r²SCAN predicts that a (10-10)-oriented Ir3Mg2Sb surface (P-3m1, trigonal) (3.8 Å thick film) has an electron work function of 4.0 eV.
HSE06 predicts that a (10-10)-oriented W5Ta4 surface (P-3m1, trigonal) (3.9 Å thick film) (remark: doubtful: it includes the strain energy of another functional's geometry) has a surface formation energy of 3.5 J/m².
HSE06 predicts that a tantalum substitutional on calcium (Ta_{Ca}) (18-fold site) in Zn7Pt4Ca3 (P-1, triclinic) (1 out of 6) has a near-Fermi-level density of states (DOS, window half-width ≈ 0.4 eV) of 0.322 states/eV per atom.
r²SCAN predicts that a gallium substitutional on indium (Ga_{In}) in InCu2 (Fd-3m, cubic) (1 out of 8) (remark: doubtful) has a near-Fermi-level density of states (DOS, window half-width ≈ 0.4 eV) of 0.267 states/eV per atom.
MS-PBEl gives a (11-20)-oriented Si5C3 surface (P3m1, trigonal) (6.3 Å thick film) (remark: doubtful: the gap is so narrow that the bands may be crossed or inverted) a computed band gap Eg of 0.1 eV.
HSE06 gives the (110) surface of FeCo5Ga4 (P4/mmm) (6.0 Å film) (remark: doubtful: it includes the strain energy of another functional's geometry) a surface formation energy of 1.2 J/m².
GGA-PBEsol predicts that Ir9FeV2 (P4/mmm, tetragonal) (remark: not the ground state) has a near-Fermi-level density of states (DOS, window half-width ≈ 0.4 eV) of 0.773 states/eV per atom, a spin polarisation of the electronic states near the Fermi level of 3.96 % and a largest local spin magnetic moment μ_spin of 2.741 Bohr magnetons.
BLYP gives Ni3Si4 (R-3m, rhombohedral) (remark: doubtful: it includes the strain energy of another functional's geometry) an E_form of -0.2 eV/atom.
r2SCAN+rVV10 predicts that NaTaOCl4 (C2/m) has a volume per atom of 22 Å³ per atom.
r²SCAN gives an indium substitutional on thallium (In_{Tl}) (site 1 of 2) in Tl2YAcSe4 (P2/m, monoclinic) (1 out of 8) an a of 7.576 angstrom, a b-axis lattice constant of 4.362 angstrom, a unit-cell edge length c of 8.101 angstrom, an average bond length at the dopant site (6 nearest neighbors) of 3.274 angstrom and a volume change per atom of -0.257 %.
r²SCAN gives a rhodium substitutional on hafnium (Rh_{Hf}) in tetragonal HfO2 (1 out of 8) a ΔE_sub of 10.2 eV.
r2SCAN+SOC predicts that a neutral sodium vacancy (V_{Na}) in Pb2IrNaO6 (R3, rhombohedral) (40-atom simulation cell, with respect to the elemental phases) (remark: doubtful: it includes the strain energy of another functional's geometry) has a ΔEf of 3.6 eV.
r²SCAN gives a (100)-oriented PdTe5 surface (P2/m, monoclinic) (5.1 Å thick film) a VBM depth below vacuum of 5.1 eV.
HSE06 gives a (100)-oriented Ag2Cs3Cl3Br2 surface (I4/mmm, tetragonal) (5.1 Å thick film) an electron affinity of 2.2 eV.
HSE06 predicts that the (001) surface of NaRuPb2O6 (P21/c) (12.1 Å film) has an electron work function of 4.5 eV.
r²SCAN gives a (11-20)-oriented V2TiHfN4 surface (R3m, rhombohedral) (6.0 Å thick film) a surface formation energy of 2.4 J/m².